Simulation summary

According to GGA-PBEsol, LaNb$_{2}$Ru$_{3}$ (space group #123) (+1.6% biaxial strain in the (100) plane) (remark: without LO-TO splitting) has an ω$_{max}$(Γ) of 252 cm^-1.

According to GGA-PBEsol, SrBaO4 (space group C2/m) (remark: without LO-TO splitting) has an ω$_{max}$(Γ) of 921 cm^-1.

At the r²SCAN level, ordered In₀.₅Al₀.₂₅Ga₀.₂₅Te (space group I4̄2m) (remark: without LO-TO splitting) shows an ω$_{max}$(Γ) of 327 cm^-1.

According to GGA-PBEsol, CuHf$_{2}$Sb$_{3}$ (space group #115) has a lowest zone-center optical phonon frequency (negative if imaginary) of 62.90 cm^-1.

According to r²SCAN, CrO$_{2}$Sn (space group #194) (+1.5% biaxial strain in the (11-20) plane, other dimensions held) has a computed electronic band gap of 0.00 eV.

According to GGA-PBEsol, CuPd$_{2}$Pt (space group #65) has a Hill-averaged Poisson ratio of 0.337, a longitudinal sound speed in the polycrystalline material of 4.815 km s⁻¹, a polycrystalline transverse sound velocity of 2.390 km s⁻¹ and a θ$_{D}$ from the mean sound velocity of 331.6 K.

At the OFR2 level, HfWSi (space group Ima2) shows a cell volume per atom of 16.0 Å3/atom.

According to r²SCAN, NScZr (space group #187) has a bulk resistivity × MFP, c direction of 55.48 10⁻¹⁶ Ω m².